{"compound": "cubic silver (Ag)", "space_group": "Fm-3m", "system": "migration of a substitutional Mg impurity atom into a neighboring V_Ag, d = 2.9 Å, Δ(x, y, z) = (0, 0.5, 0.5) in fractional coordinates", "method": "RPBE + a wind-force scattering model", "remark": "the same calculation in r2SCAN missed its lab check", "electromigration wind-force coefficient K, Z*_wind × ρ, with j parallel to the jump vector (negative = force in the direction of electron flow) [micro-ohm cm]": -60}
{"compound": "amorphous SiO2 with 4.1 OH per nm²", "system": "band of the rock of CH3 bonded to N (the 3rd highest in wavenumber of 3 such; 4 modes per cell) at the reacting site before the step O-H* + O-Hf(C5H5)(NMe2)2* → (O)2Hf(C5H5)(NMe2)* + HNMe2 (earlier: HfCp(NMe2)3 binds at O-H and loses NMe2 as HNMe2), 1.5 nm² cell", "method": "rev-vdW-DF2", "remark": "such values missed their lab check in r2SCAN+rVV10; one small patch, and a learned potential made the glass", "intensity-weighted mean harmonic frequency [cm^-1]": 1040}
{"compound": "interstitial O in amorphous In-Ga-Zn oxide (In:Ga:Zn = 1:3:2)", "system": "at a site where it rests at charge 0 as a peroxide ion, with O bonded to Ga at 1.89 Å, In at 2.13 Å, and O bonded to Ga at 1.93 Å, In at 2.55 Å", "method": "DD-PBE0", "remark": "a learned potential made the glass; not checked against measurements, and a related check on crystals missed; a single hole may be bound too weakly; one site in one model", "correlation energy U including structural relaxation [eV]": -1.09}
{"compound": "tetragonal (P42/nmc) HfO2 co-doped with 12.5 at.% La and 6.25 at.% W (cation basis)", "system": "no applied stress, one SQS realization with cell contents Hf26La4W2O64", "method": "HSE06", "remark": "not checked against measurements; the tetragonal cell is distorted, and is tetragonal only on average", "direction-averaged optical permittivity": 4.42}
{"compound": "aqueous-phase scission of the Si-O linkage by H2PO4⁻ in the Si(CH3)3-OSiH3 cluster representing an organosilicate low-κ dielectric", "system": "direct mechanism with no adduct intermediate, 3 additional explicit waters, etchant concentration 1 mol/L", "method": "LC-ωPBE-D3(BJ)/SMD//B3LYP-D4", "remark": "this method missed its lab check", "maximum Gibbs energy rise from the reactants or any minimum to a later transition state at 25 °C [kJ/mol]": 119.5, "base-10 logarithm of the per-bond Eyring rate in s⁻¹ at 25 °C and an etchant concentration of 1 mol L⁻¹": -8.1}
{"compound": "adsorbed MoO(CH3)Cl on Mo(110)", "method": "rev-vdW-DF2", "remark": "some starts fell apart, so it may be short-lived", "sum of net atomic Bader charges over the adsorbate [e]": -1.54, "ΔΦ upon adsorption (1 adsorbate per 1.12 nm²) [eV]": -0.49, "maximum harmonic vibrational wavenumber of the adsorbate [cm^-1]": 2981}
{"compound": "isolated neutral C–Mn atom pair", "system": "lowest-lying state found, central collision (b = 0), energy in the centre-of-mass frame", "method": "scalar-relativistic r2SCAN", "remark": "not checked against measurements", "closest-approach distance at 1000 eV [angstrom]": 0.3326, "closest-approach distance at 3000 eV [angstrom]": 0.2054}
{"compound": "ferroelectric orthorhombic (Pca2_1) Hf0.5Zr0.5O2(001) sandwiched between short-circuited Ta(001) electrodes", "system": "8 cation planes thick, ordered alloy, bcc Ta strained to fit the film, abrupt single-domain model, polarization counted from cubic fluorite, planes counted from the interface that the polarization points away from", "method": "r2SCAN+rVV10", "remark": "not checked against measurements", "mean QTAIM charge of the cations in cation plane 7 [e]": 2.66, "mean QTAIM charge of the cations in cation plane 8 [e]": 2.13}
{"compound": "zinc-blende Ge0.5Si0.5", "system": "Be_Si defect", "method": "DD-RSH-CAM", "nearest-neighbour Be–Ge distance, charge state -1 [angstrom]": 2.23, "Be off-site displacement, q = -1 [angstrom]": 0.05}
{"compound": "NiAs-type PtBi", "space_group": "P63/mmc", "system": "r2SCAN structure", "method": "PBEsol + Boltzmann transport with a constant mean free path", "remark": "the same calculation in r2SCAN missed its lab check", "effective carrier density derived from the magnitude of the averaged Hall coefficient at 295 K [×10²² cm⁻³]": 4.92, "μ_Hall/ℓ (T = 295 K, MFP ℓ in nm) [cm² V⁻¹ s⁻¹]": 1.29}
{"compound": "clean (110) surface of tungsten", "system": "reaction HfCl4 → HfCl3* + Cl* at a full inhibitor layer of thiophene (bound by thiophene → C4H4S*; 2.7 per nm²), less one molecule per cell,, 1.48 nm² periodic slab model", "method": "r2SCAN+rVV10", "remark": "not checked against measurements; an unconfirmed saddle", "saddle-point energy relative to the isolated reactants [eV]": -1.92, "activation energy from the adsorbed state [eV]": 0.74, "inhibitor-induced shift in transition-state energy (inhibited minus uninhibited surface, each at its best site) [eV]": 1.11}
{"compound": "low-density amorphous structure of InGaZnO4 at 5.53 grams per cubic centimetre", "system": "Ga atom (bonded to 4 O; to 5 O without the defect; 2.43 Å from the defect) at an O vacancy (charge +2; the missing O was bonded to 2 Ga and 2 Zn; nearest metals Zn at 2.1 Å, Ga at 2.3 Å, Ga at 2.4 Å, Zn at 2.4 Å and Ga at 2.9 Å)", "method": "LAK on r2SCAN geometries", "remark": "such values missed their lab check; a learned potential made the glass", "gallium-71 quadrupolar coupling C_Q [MHz]": 11.6}